First-principles data

decomposition step of surface-bound cyclic CCCH2CH2CH(O)CHCH2CH2 to cyclic CCCH2CH2CCH(O)CH2CH2 plus adsorbed H on Ir(211) by harmonic transition-state theory on rev-vdW-DF2 (remark: this method missed its lab check on barriers) -> lg(k_fwd/s⁻¹) at 200 °C 5.7, lg(k_fwd/s⁻¹) at 300 °C 7.0, lg(k_fwd/s⁻¹) at 400 °C 7.9, log10 of the reverse reaction rate per site in s⁻¹ at unit coverages and 300 °C 4.9
F⁻-induced Si–N bond scission in the SiCN model cluster Si(OH)3-NHCH3 in water, 3 additional explicit H₂O, etchant at 1 mol L⁻¹, associative reaction path by DLPNO-CCSD(T)/CBS//B3LYP-D4 plus ωB97M-V/SMD solvation (remark: this method missed its lab check; the change with temperature is unreliable; ωB97M-V's Si-N barriers are far below those from measured etch rates) -> log₁₀(k_TST/s⁻¹) per bond (80 °C, [etchant] = 1 M) 4.8